{"formula": "CsTlI2", "sg": "P-3m1, No. 164", "xc": "SCAN", "hole eff. mass (directional harmonic avg.) [m_e]": 1.211}
{"formula": "Li2ScBiS4", "sg": "C2/m", "xc": "vdW-DF", "hole eff. mass (directional harmonic avg.) [m_e]": 0.749}
{"formula": "GeSi4", "sg": "R3m", "case": "+2% uniaxial strain along [0001]", "xc": "DFT (LDA)", "hole eff. mass (directional harmonic avg.) [m_e]": 0.190}
{"formula": "SrAl2ZrO6", "sg": "Imm2, No. 44", "case": "ε_biax = -0.8% in the (001) plane", "xc": "DFT-PBE", "remark": "doubtful", "hole eff. mass (directional harmonic avg.) [m_e]": 1.293}